First-principles data

| Compound | Symmetry | Method | ε_∞ used in AMSET |
|---|---|---|---|
| barium phosphide BaP2 | P21/c | perturbation theory (r²SCAN) | 9.5 |
| YSb3S6 | P21/m | perturbation theory (r²SCAN) | 9.0 |
| Cs2PtS2 | Immm | perturbation theory (r²SCAN) | 5.3 |
| FeSbTe | P21/c | perturbation theory (r²SCAN) | 24.9 |
| magnesium cyanamide | R-3m | perturbation theory (r²SCAN) | 3.2 |
| Sb2OSe2 | C2/m | perturbation theory (r²SCAN) | 10.0 |
| Bi3W2SbO12 | P1 | perturbation theory (r²SCAN) | 5.6 |
| lanthanum magnesium nickel oxide La2MgNiO6 | R-3 | perturbation theory (r²SCAN+U) | 6.0 |